Computed values

gas-phase reaction TaF4(OEt) → TaF4(OH) + C2H4 | ωB97M-V//PBE0-D3(BJ) (remark: not checked against measurements) | ΔH‡_298K for a single step 217.1 kJ/mol | single-step Gibbs free energy barrier at 298 K and 1 bar 218 kJ/mol | single-step Gibbs free energy barrier at 500 K and 1 bar 218 kJ/mol | single-step Gibbs free energy barrier at 700 K and 1 bar 217 kJ/mol
gas-phase reaction HfCpCl3 + HOSiH2OSiH2OH → Hf(OSiH2OSiH2OH)Cl3 + CpH, second reactant: a molecular model of a pair of neighbouring silanols; surface modeled: silica | PW6B95-D3(BJ)//ωB97X-D3(BJ) (remark: not checked against measurements; a proton relay through the neighboring OH wasn't searched, and can be far lower; another of the model's groups binds in the highest saddle, which may lie too low) | enthalpy of the singlet transition state relative to the separated reactants at 298 K 14.0 kJ/mol
gas-phase reaction HfCpCl3 + SiCl(OSiH3)3 → HfCl4 + Si(OSiH3)3(cyclo[CHCHCHCHCH]), second reactant: a molecular model of a chloride; surface modeled: silica | r2SCAN-D4//ωB97X-D3(BJ) (remark: not checked against measurements) | enthalpy of the singlet transition state relative to the separated reactants at 298 K 196.3 kJ/mol
the gas-phase reaction Co(MeCp)2 + HF → Co(MeCp)F + MeCpH | PBE0-D3(BJ) (remark: not checked against measurements; a ground state's spin is unsure; the products need a change of spin; the barrier from the reactants' complex may be much higher) | ΔH^‡ at 298 K for one step, referenced to isolated reactants 74.0 kJ/mol | single-step activation entropy from isolated reactants at T = 298 K, p = 1 bar -129 J/(mol K)
gas-phase silylation Ni(tmeda)Cl2 + Si2H6 → Ni(tmeda)(SiH3)Cl + SiH3Cl, tmeda: tetramethylethylenediamine | PBE0-D3(BJ)//ωB97X-D3(BJ) (remark: not checked against measurements) | enthalpy of the singlet transition state relative to the separated reactants at 298 K 112.1 kJ/mol
the gas-phase oxygen transfer Rh(acac)(CO) + N2O → RhO(acac)(CO) + N2, acac: acetylacetonate | PW6B95-D3(BJ)//ωB97X-D3(BJ) (remark: the same calculation in ωB97M-V missed its lab check on activation energies; spin-contaminated) | enthalpy of the singlet transition state relative to the separated reactants at 298 K 51.4 kJ/mol
gas-phase reaction SiF3(NEt2) → SiHF3 + EtN=CHMe | ωB97M(2)//PBE0-D3(BJ) (remark: not checked against measurements) | ΔH‡_298K for a single step 299.0 kJ/mol
oxidative addition reaction RhCl(CO)₂ + H₂O → RhH(OH)Cl(CO)₂ in the gas phase | PBE0-D3(BJ)//ωB97X-D3(BJ) (remark: the same calculation in ωB97M-V missed its lab check on activation energies) | enthalpy of the singlet transition state relative to the separated reactants at 298 K 71.0 kJ/mol